Calculated properties

ZrO2(-111) (monoclinic, hydroxylated, bridging OH at 4.5 nm⁻²), Hf atom (bonded to 3 N and 2 C, and to 2 O of the surface) of intact adsorbed HfCp(NMe2)3, coverage 0.75 per nm²
functional: HSE06 ΔSCF on r2SCAN+rVV10 geometries
remark: its lab check passed, but had no case like this; partly dissociated, with a bond stretched by over 18%; its calibration, in a metal, may not carry over; at best metastable, as a reacted form is lower; a bond of the surface opens; less sure for a transition metal in a compound
Hf 4f7/2 core ionization energy (relative to the vacuum level of the surface with no adsorbate, calibrated using one experimental peak): 20.67 eV

amino-functionalized (001) facet of monoclinic-phase HfO2, carrying 3.8 NH2 bridges and 3.8 OH bridges per nm², surface Hf atom (bonded to 5 O and N, and to O of the adsorbate; 1.2 Å below the adsorbate-free surface's top heavy atom) beside intact adsorbed CO2, coverage 0.95 per nm²
functional: HSE06 ΔSCF on r2SCAN+rVV10 geometries
remark: its lab check passed, but had no case like this; the surface is metastable, as it has a lower form; its calibration, in a metal, may not carry over; at best metastable, as a reacted form is lower; less sure for a transition metal in a compound
Hf 4f7/2 core ionization energy (relative to the vacuum level of the surface with no adsorbate, calibrated using one experimental peak): 20.85 eV

clean Ru(0001), Hf atom (bonded to 4 O, and to Ru of the surface) of intact adsorbed Hf(OiPr)4, coverage 0.63 per nm²
functional: PBEsol ΔSCF on r2SCAN+rVV10 geometries
remark: its lab check passed, but had no case like this; its calibration, in a metal, may not carry over; less sure for a transition metal in a compound
BE(Hf 4f7/2) relative to the Fermi edge with single-line experimental calibration: 14.90 eV

AlN (10-10) face with all top aluminum sites singly occupied by OH and all top nitrogen sites singly occupied by hydrogen, Hf atom (bonded to 4 N, and to O of the surface) of intact adsorbed Hf(NMe2)4, coverage 1.08 per nm²
functional: r2SCAN ΔSCF on r2SCAN+rVV10 geometries
remark: its lab check passed, but had no case like this; the surface is metastable, as it has a lower form; its calibration, in a metal, may not carry over; at best metastable, as a reacted form is lower; less sure for a transition metal in a compound
Hf 4f7/2 core ionization energy (relative to the vacuum level of the surface with no adsorbate, calibrated using one experimental peak): 19.45 eV